First-principles data

formation of the RuO⁺/Br⁻ ion pair in electron collisions with free RuOBr molecules
functional: CCSD(T)//ωB97X-D3(BJ)
remark: not checked against measurements; some of this molecule's thresholds have a large triples correction; a ground state's spin is unsure; spin-contaminated
thermochemical onset at 0 K: 8.36 eV

diamond-cubic germanium [Fd3̄m, No. 227], substitutional N adjacent to substitutional Si, at the measured lattice, charge 0, Cs symmetry, local vibrational mode: the 4th highest of 5
functional: r2SCAN meta-GGA
Δω_harm (¹⁴N → ¹⁵N at the defect N): -0.8 cm^-1
isotopic shift Δν in the harmonic approximation (³⁰Si relative to ²⁸Si at the Si atom of the defect): -8.0 cm^-1

bixbyite diindium trioxide [Ia3̄, No. 206], O-site S, in its lowest form at each charge
functional: r2SCAN meta-GGA
remark: not checked against measurements
relaxation volume of the defect with charge 0: 13.8 Å^3
lowest (most negative or least positive) strain derivative of the formation energy among defect orientations, (001) biaxial tension, q = 0: -171 meV/%
(dE_f/dε_∥)_max over orientations, (001) biaxial strain, tension positive, q = 0: -108 meV/%
strain derivative of the defect formation energy for uniaxial stress along [110] (tensile strain positive), charge state 0, minimum over defect orientations: -101 meV/%
highest slope of formation energy vs. tensile strain among defect orientations, uniaxial stress along [110], charge 0: -7 meV/%

amorphous InGaZnO4 with 6.9 OH per nm², reaction HfCl4 → HfCl3* + Cl* at a full inhibitor layer of aniline (bound by aniline + OH* → C6H6N* + H2O; 4.3 per nm²), less one molecule per cell,, 1.16 nm² cell, gas at 10 Pa
functional: transition-state theory on r²SCAN+rVV10
remark: not checked against measurements; from a constrained structure, not a true saddle; one patch of a glass that a learned potential made; the slab has a lower form; with estimated vibrations
log10 of the prefactor of the reaction from the adsorbed state in s⁻¹ at 250 °C: 13.1
log10 of the rate constant from the adsorbed state in s⁻¹ at 250 °C: 6.0

hydroxyl-covered monoclinic HfO₂(1̄11) with OH densities of 2.3 nm⁻² (terminal) and 2.3 nm⁻² (bridging), O atom (bonded to C and Hf; accepting an H bond from O) of intact adsorbed Hf(OMe)4, coverage 0.76 per nm²
functional: HSE06 ΔSCF on r²SCAN+rVV10 geometries
remark: not checked against measurements; a bond of the surface opens
O 1s core-level shift with respect to O bound to C and Hf in gaseous hafnium tetramethoxide: -0.89 eV

gas-phase electron-impact dissociative ionization e + PHBr → PBr⁺ + H + 2e
functional: PBE0-D3(BJ)//ωB97X-D3(BJ)
remark: not checked against measurements
thermochemical onset at 0 K: 12.02 eV

formation of the NiCl⁺/F⁻ ion pair in electron collisions with free NiFCl molecules
functional: CCSD(T)//ωB97X-D3(BJ)
remark: not checked against measurements
thermochemical onset at 0 K: 10.71 eV

Cr_W in free-standing monolayer 2H-WSe₂
functional: dielectric-dependent range-separated hybrid r²SCAN
remark: a charge is only barely stable; such values missed their lab check
ε(1+/0) − Ev: 0.09 eV
donor ionization energy (1+/0): 2.49 eV
(+1/0) charge transition level relative to the vacuum level: -5.68 eV

NO/Rh(111) adsorption system
functional: RPBE//rev-vdW-DF2
remark: the same calculation in rev-vdW-DF2 missed its lab check
energy of adsorption (negative = exothermic): -2.01 eV
formation energy taking NH₃(g), H₂O(g) and H₂(g) as reference states: 2.09 eV

breakup of the free negative ion SiClBrI₂⁻ into SiClI₂⁻ and Br fragments
functional: ωB97M-V//ωB97X-D3(BJ)
remark: not checked against measurements
reaction energy for dissociation at 0 K: 1.99 eV

gas-phase electron-impact dissociative ionization e + GeCl₂(OH₂) → GeCl(OH₂)⁺ + Cl + 2e
functional: r²SCAN-D4//ωB97X-D3(BJ)
remark: not checked against measurements
thermochemical onset at 0 K: 10.72 eV

gas-phase dissociation Si(nPr)Cl3⁻ → SiCl3⁻ + nPr
functional: ωB97M-V//ωB97X-D3(BJ)
remark: not checked against measurements
reaction energy for dissociation at 0 K: 1.18 eV

reaction of adsorbed W(OH) with adsorbed H to give adsorbed W and adsorbed H₂O on the Si-terminated (112) surface of tetragonal WSi₂
functional: optB88-vdW//rev-vdW-DF2
remark: the same calculation in rev-vdW-DF2 missed its lab check; the saddle is only one stage's, and another may be higher; DFT didn't follow the whole path
energy barrier measured from the isolated adsorbed reactants: 2.51 eV

4H-SiC(0001) with one Si–H bond at every outermost Si atom, cell's unreacted Si-H bonds (8, held in place) around the step Si-H* + SiMe3(NMe2) → Si-SiMe3* + HNMe2, 1.0 nm² cell
functional: PBEsol Born charges
remark: not checked against measurements; the product may have lower forms; rough, from few k-points
total IR absorption intensity of these bonds' stretches in the step's product state (E-field along the surface normal): 96 km/mol

aqueous cleavage of the Sn-O bond of Sn(CH3)(OH)2-OSn(OH)2CH3 (a cluster model of a tin-oxo resist) by oxalic acid, 3 further explicit waters, etchant at 1 mol/L, a path on which the metal first binds the new group
functional: r²SCAN-D4/SMD//B3LYP-D4
remark: this method missed its lab check; includes the metal's uptake of water; the metal may hold too few waters; forms with a further bridge, which can be much lower, were left out
Gibbs free energy of the reactant complex relative to the separated reactants at 25 °C: -26.8 kJ/mol
relative free energy ΔG of IM1 at 25 °C (bond still intact, new ligand other than water at the metal centre, separated reactants taken as zero): -35.1 kJ/mol
ΔG(separated reactants → transition state 2) for forming the Sn–O bond at 25 °C: -19.8 kJ/mol
Gibbs free energy change at 25 °C from the separated reactants to the second intermediate, with the bond intact and a new non-water ligand on the metal center: -73.6 kJ/mol
Gibbs free energy of TS3 (2 H transfers) relative to the separated reactants at 25 °C: -60.9 kJ/mol
third-intermediate free energy relative to infinitely separated reactants (non-water ligand added to the metal, bond still intact, T = 25 °C): -75.0 kJ/mol

zinc-blende Ge₀.₅Si₀.₅ [F4̄3m, No. 216], Ge-site Pd, ordered model, neutral, 1e20 defects/cm³
functional: PBEsol (partly with r²SCAN force constants) + T-matrix and Boltzmann transport
remark: the same calculation in r2SCAN missed its lab check; rough, as its electronic state depends on the k-points; the real, disordered material conducts heat much less well; the force constants are rough
lattice contribution to thermal conductivity at 300 K including boundary scattering with Lb = 20 nm: 6.54 W/mK
lattice contribution to thermal conductivity at 300 K including boundary scattering with Lb = 100 nm: 11.7 W/mK
lattice contribution to thermal conductivity at 300 K including boundary scattering with Lb = 1000 nm: 16.1 W/mK